compound	space group	case	theory	remark	bulk modulus K [GPa]
AlCu5	P2/m	-	r2SCAN meta-GGA	-	152
TiSiC2	R3m	R3m order with 38% unlike pairs	PET-OMAD-S (machine-learned potential)	-	180
Y₂NiZn	P4/mmm, tetragonal	-	HSE06 hybrid DFT	-	72
Mo₃Se₂S₂	C2/m, monoclinic	-	PET-OMat-S (machine-learned potential)	-	105
Cu₂ZnTiTe₄	Aem2, orthorhombic	-	MACE-MPA-0 (machine-learned potential)	-	42
PdNi₂InSb	P3m1, trigonal	-	DFT (PBEsol)	-	141
Mn₅B₃	I4/mcm, tetragonal	-	MACE-MPA-0 (machine-learned potential)	-	246
In4Hf2GeO12	P1	-	PET-MAD-S 1.6 (machine-learned potential)	-	190
W₃Ni₄	I4/mmm, tetragonal	-	EAM (force field)	doubtful: it relaxed to a cell whose proportions differ from the given one's by over 8%	190
Ti₄Ta₄TeSe₃	I4mm, tetragonal	-	rVV10	doubtful	64
Al₄B₂P₅Sb	P3m1, trigonal	-	PET-OMat-S (machine-learned potential)	-	83
HfTiCu	Cmmm, orthorhombic	-	r2SCAN meta-GGA	-	128
RbIrS₂	P3̄m1, trigonal	-	DFT-LDA	-	84
Cu₂MnSiSSe₃	Cm, monoclinic	-	r2SCAN meta-GGA	-	71
Ta3PdPt2	P4/mmm	-	DFT (PBEsol)	-	257
Rh₄PdSi₂	R3̄m, rhombohedral	-	r2SCAN meta-GGA	-	196